Q: What does HSE06 give for a slab cut parallel to the (100) plane of Pd5Ni7 (thickness ≈ 12 Å, indexed as {10-12} in the underlying hexagonal cell, Fe substituted for the outermost Pd)?
A: The density of states N(E) averaged over approximately E_F ± 0.2 eV is 0.290 states/eV per atom, the spin polarization near E_F is -21.55 % and the highest spin moment of any atom is 3.370 μB.

Q: What does Stillinger-Weber (force field) give for a (010)-oriented CdHg4ZnS6 surface (space group #8) (film thickness 12.2 Å)?
A: The E_surf is 0.67 J/m².

Q: What does LDA give for a (11-20)-oriented CoPtNi2Si5 surface (space group #156) (film thickness 7.5 Å)?
A: The WF is 5.07 eV.

Task: estimate the r²SCAN result for Ba3Ta2CrO9 (space group #164).
Answer: length of lattice vector a 5.725 Å, lattice parameter c 7.021 Å, ρ_calc 8.082 g/cm3, average nearest-neighbor distance ⟨d_NN⟩ 2.174 Å and Ta–neighbour distance averaged over the 6 closest atoms 2.020 Å

Task: estimate the optB88-vdW result for a substitutional cobalt impurity at the copper site (CoCu) in Na5CuO2S (space group #123) (1 out of 4).
Answer: calculated energy of the lowest unoccupied state relative to the highest occupied state 0.694 eV

Task: estimate the HSE06 result for a substitutional zinc impurity at the mercury site (ZnHg) in AgHg2InS4 (space group #121) (1 out of 8).
Answer: calculated largest energy gap near the Fermi level 1.039 eV and calculated energy of the lowest unoccupied state relative to the highest occupied state 1.039 eV

Task: estimate the SevenNet-0 (machine-learned potential) result for LiMgBN2 (space group #119).
Answer: atomic volume 12.9 Å^3/atom

Task: estimate the r²SCAN result for V substituting for Ni in NiTa2O6 (space group P42/mnm) (1 in 4).
Answer: length of lattice vector a 4.740 Å, lattice parameter c 9.089 Å, ⟨d⟩ from the doped site to its 6 NNs 2.091 Å and change in average atomic volume 0.555 %

Task: estimate the HSE06 result for the (100) surface of Zn2GaPN4 (space group I-4) (4.5 Å film).
Answer: calculated band-gap energy 1.75 eV

Q: What does r2SCAN+D3(BJ) give for PtNb2S4Se2 (space group C2/m)?
A: The atomic volume is 20.1 Å^3/atom.

Q: What does WC give for a substitutional lead impurity at the indium site (PbIn) (site 2 of 2) in In2Al5As5Sb2 (space group #8) (1 out of 6) (remark: doubtful)?
A: The M_tot per cell is 0.333 μB and the highest spin moment of any atom is 0.076 μB.

Q: What does r²SCAN give for a substitutional ruthenium impurity at the iron site (RuFe) (site 3 of 4) in MnFe9Pt2 (space group #123) (1 out of 36)?
A: The density of states N(E) averaged over approximately E_F ± 0.4 eV is 0.780 states/eV per atom, the spin polarization near E_F is -51.17 %, the M_tot per cell is 114.4 μB and the highest spin moment of any atom is 3.205 μB.